DFT results

According to G0W0 with the Bethe-Salpeter equation (from r2SCAN), orthorhombic Li2B2Se5 [Cmcm, no. 63] has a computed G0W0+BSE optical gap of 2.64 eV, a lowest zero-momentum exciton energy EX (G0W0/BSE) of 2.64 eV and a computed binding energy of the exciton associated with the optical gap of 0.84 eV.